Computed values

| Formula | Space group | Case | Functional | Remark | Result |
|---|---|---|---|---|---|
| 4H-silicon carbide | - | +1% biaxial (10-10) strain at constant perpendicular cell length | PBEsol | - | energy relative to the unstrained cell 3.118 meV/atom; mean in-plane stress, positive in tension 5.570 GPa |
| MgSnSe2 | No. 186 | uniaxial strain ε = -0.8% along [1-100] | r2SCAN+rVV10 | - | energy relative to the unstrained cell 0.176 meV/atom; uniaxial stress, positive in tension -0.256 GPa |
| GaInPSb | No. 156 | applied [0001]–[1-100] shear of +6.75% | LDA | - | energy relative to the unstrained cell 9.161 meV/atom; shear stress 1.657 GPa |
| bct indium | - | -1.5% isotropic strain within the (100) plane | OFR2 | doubtful | energy relative to the unstrained cell 3.229 meV/atom |
| PdV2BaO8 | No. 147 | +1% isotropic strain within the (11-20) plane | r2SCAN | - | energy relative to the unstrained cell 0.867 meV/atom; mean in-plane stress, positive in tension 0.975 GPa |
| In2AlN3 | P3m1 | -2% biaxial strain in the (0001) plane | r2SCAN | - | energy relative to the unstrained cell 11.56 meV/atom; mean in-plane stress, positive in tension -6.736 GPa |
| GaFe3 | No. 71 | uniaxial strain ε = +2% along [010] | PET-OMat-S (machine-learned potential) | - | energy relative to the unstrained cell 1.072 meV/atom; uniaxial stress, positive in tension 1.488 GPa |
| indium monosulfide | No. 166 | applied [11-20]–[0001] shear of +1.5% | rVV10 | - | energy relative to the unstrained cell 0.185 meV/atom; shear stress 0.144 GPa |
| GeSi10C | No. 156 | +0.75% isotropic strain within the (11-20) plane | r2SCAN | - | energy relative to the unstrained cell 1.298 meV/atom; mean in-plane stress, positive in tension 1.565 GPa |
| Zn3Mg3S2Te3Se | No. 8 | uniaxial strain ε = +1% along [010] | PET-OMat-S (machine-learned potential) | - | energy relative to the unstrained cell 0.453 meV/atom; uniaxial stress, positive in tension 0.544 GPa |
| spinel CdIn2O4 | Fd-3m | +0.5% uniaxial strain along [001] | PET-OMat-S (machine-learned potential) | - | energy relative to the unstrained cell 0.090 meV/atom; uniaxial stress, positive in tension 0.395 GPa |
| Al3InP2As2 | No. 38 | uniaxial strain ε = +1.2% along [100] | r2SCAN | - | energy relative to the unstrained cell 1.163 meV/atom; uniaxial stress, positive in tension 1.359 GPa |
| GaB2P3 | No. 156 | -1.6% isotropic strain within the (0001) plane | r2SCANh | - | energy relative to the unstrained cell 7.527 meV/atom; mean in-plane stress, positive in tension -5.222 GPa |
| In5NP2As2 | R3m | -2.4% biaxial strain in the (0001) plane, other dimensions held | GFN1-xTB (tight binding) | - | energy relative to the unstrained cell 12.74 meV/atom; mean in-plane stress, positive in tension -3.545 GPa |
| Si3GeC6 | No. 8 | -0.75% isotropic strain within the (100) plane | PET-MAD-S 1.6 (machine-learned potential) | - | energy relative to the unstrained cell 1.841 meV/atom; mean in-plane stress, positive in tension -4.012 GPa |
| Al2GaPAs2 | No. 156 | -1.2% isotropic strain within the (0001) plane | GFN1-xTB (tight binding) | - | energy relative to the unstrained cell 2.746 meV/atom; mean in-plane stress, positive in tension -1.708 GPa |